DFT results

Q: What does r2SCAN give for Y2MnPt3Ga4 in P-4m2?
A: The density of states N(E) averaged over approximately EF ± 0.4 eV is 0.529 states/eV per atom, the electron spin polarization in an energy window around EF is -2.55 % and the maximum spin magnetic moment on a single atom is 3.575 μ_B.

Task: estimate the r2SCAN result for Zn incorporated on the Ga sublattice (Zn_{Ga}) (site 2 of 2) in BaGa4O7 in Pmn21, no. 31 (1 in every 16 substituted).
Answer: substitutional energy 3.3 eV